Simulation summary

crystal, system, functional, Hirshfeld charge on each F atom [e], Hirshfeld charge on each C atom [e], Hirshfeld charge on the O atom [e], lowest Hirshfeld spin population on one F atom, highest Hirshfeld spin population on one F atom, Hirshfeld spin population on each C atom
gaseous CF3OCF3⁺, "doublet, cation of: bis(trifluoromethyl) ether", ωB97X-D3(BJ), 0.03, 0.36, 0.12, 0.00, 0.04, 0.01